Calculated properties

Task: estimate the mBJ result for SnSi$_{3}$O$_{8}$ (space group P$\bar{4}$).
Answer: m$_{e}$* 1.37 m0

Q: What does GGA-PBE give for Fe$_{3}$Mn (space group P4/mmm)?
A: The atomic volume is 11.2 Å³/atom.

Task: estimate the PBE+D3(BJ) result for PtHfSe$_{4}$ (space group P2/m).
Answer: atomic volume 22.4 Å³/atom

Q: What does GGA-PBEsol give for PbFe2SnO6 (space group Fm-3m)?
A: The atomic volume is 11.0 Å³/atom.